DFT results

Calculations on an In atom (with a share of the trapped electrons; neighbours O at 2.11, 2.26, 2.28 and 2.52 Å; nearest metal Ga at 2.64 Å; 2.87 Å from the defect) at interstitial H (charge -1; as a hydroxyl; nearest metals Ga at 2.4 Å, Ga at 2.4 Å, In at 2.6 Å, In at 2.7 Å and In at 2.9 Å) in amorphous phase of InGaZnO4 (3 K/ps quench) with r²SCAN (remark: a learned potential made the glass; metals trap two of the electrons, and in HSE06 such forms are almost never as stable as charge +1) yield an increase in s-electron count within the atomic sphere relative to the same atom without the defect of 0.20.
With r²SCAN, we obtain for a Ga atom (with a share of the trapped electrons; neighbours O at 1.87, 1.89 and 1.95 Å; nearest metal Zn at 2.57 Å; 1.38 Å from the defect) at an O vacancy (charge 0; the missing O was bonded to 1 In, 1 Ga and 2 Zn; nearest metals Ga at 1.4 Å, Zn at 1.4 Å, In at 2.5 Å, Zn at 2.7 Å and Zn at 3.4 Å) in amorphous In-Ga-Zn-O (In:Ga:Zn = 1:3:2) (remark: a learned potential made the glass) an increase in s-electron count within the atomic sphere relative to the same atom without the defect of 0.11.